First-principles data

Calculations on neutral In_Ga (next to 1 Ga and 3 Se) in Ga₅In₃Te₄Se₄ in Pm, monoclinic (calculated in a cell of 32 atoms) with HSE06+D3(BJ) yield a calculated widest gap near the Fermi level of 1.228 eV and a calculated gap between filled and empty levels of 1.228 eV.
Calculations on a neutral Nb vacancy in AlHfNbO6 in P42nm (36-atom cell, from the pure elements) with r²SCAN yield a defect formation energy of 17.0 eV.
With PET-OMAD-S (machine-learned potential), we obtain for the (11-20) surface of MgSc2Au4In in R-3m (11.7 Å film) a surface energy of 1.1 J/m2.
Calculations on AlB₂P₂As(100) surface in C2, monoclinic (film thickness 15.4 Å) with PET-MAD-S 1.6 (machine-learned potential) yield a surface energy of 1.3 J/m2.
With r²SCAN, we obtain for a (010)-cut slab of La₂AgSi (lanthanum silver silicide) (thickness ≈ 9 Å, indices referred to the ordered cell) a calculated band gap of 0.0 eV.
Calculations on the (100) surface plane of Sc₂Al₃Ge₂ (scandium aluminum germanide) in C2/m, monoclinic (film thickness 14.4 Å) with HSE06 (remark: doubtful: it includes the strain energy of another functional's geometry) yield a surface energy of 1.2 J/m2.
Calculations on the (101̄0) surface plane of Cu-Al compound Cu₂Al in P3̄m1, trigonal (film thickness 14.2 Å) with r²SCAN (remark: doubtful: the cells may differ in a second way, such as a distortion that only some of them made, so their differences needn't come from the stated change) yield a surface energy of 1.7 J/m2.
Calculations on a (001)-cut slab of Co-Ni compound CoNi (~8 Å thick ({10-11} of the parent hexagonal lattice), outermost Co replaced by Ir) with r²SCAN yield a net moment of 1.0 μB/atom.
With PBEsol, we obtain for As_Sn in La₅Sn₂O₁₂ (lanthanum tin oxide) in C2/m, monoclinic (site fraction 1/4) a density of states within about 0.4 eV of the Fermi level of 0.712 states/eV per atom.
Calculations on Ti_Hf in Hf-V-Rh compound Hf₂VRh₅ in Pbam, orthorhombic (site fraction 1/8) with WC yield a density of states within about 0.4 eV of the Fermi level of 0.750 states/eV per atom.
Calculations on Ga_B in AlB2-type ytterbium diboride (site fraction 1/36) with HSE06 (remark: doubtful: it includes the strain energy of another functional's geometry) yield a substitution energy of 0.6 eV.
With r²SCAN+rVV10, we obtain for Al substituting for Zn in Ti3Zn2O in P4132 (1 in 8) a density of states within about 0.4 eV of the Fermi level of 0.782 states/eV per atom.
Calculations on BaCaSb (barium calcium antimonide) in P4/nmm, tetragonal with HSE12s yield a density of states within about 0.2 eV of the Fermi level of 1.493 states/eV per atom.
With HSE06, we obtain for K₂Cr₂O₇ (potassium dichromate) in C2/c, monoclinic a calculated widest gap near the Fermi level of 4.392 eV and a calculated gap between filled and empty levels of 4.392 eV.
Calculations on Sc3Cu2 in P4/mmm with HSE06 yield a density of states within about 0.2 eV of the Fermi level of 0.657 states/eV per atom.
With PET-OMat-S (machine-learned potential), we obtain for the (110) surface of half-Heusler MgCuSb in F-43m (10.9 Å film) a surface energy of 0.7 J/m2.